Computed values

Within HSE, triclinic Al₂Ga₂TeSe₅ [No. 1] is found to have a calculated bandgap of 1.9 eV. Within LDA, monoclinic Zn₂CaRb₂Se₃S [No. 8] is found to have a calculated bandgap of 1.6 eV. Within r²SCAN, a sheet of NiCO5 [P1] (2 layers) (remark: doubtful: the run may have ended in a false, metastable or unconverged electronic or spin state) is found to have a calculated bandgap of 0.0 eV. Within r²SCAN, a (100)-cut slab of Ni₄Fe (slab thickness ca. 7 Å, Miller indices {211} referred to the underlying cubic lattice) is found to have a calculated bandgap of 0.0 eV. Within r2SCAN+rVV10, the (100) tetragonal Al₂Rh₂Ca surface [No. 127] (7.4 Å thick) is found to have a calculated bandgap of 0.0 eV. orthorhombic RuW₂HfO₈ [No. 35] was studied in r2SCAN-L, where its calculated bandgap equals 0.0 eV. Within BLYP, the (101̄0) hexagonal ZrPo surface [No. 194] (6.5 Å thick) is found to have a calculated bandgap of 0.0 eV. the (101̄0) hexagonal Mn₆Ge₂P surface [No. 189] (10.9 Å thick) was studied in HSEsol, where its calculated bandgap equals 0.0 eV.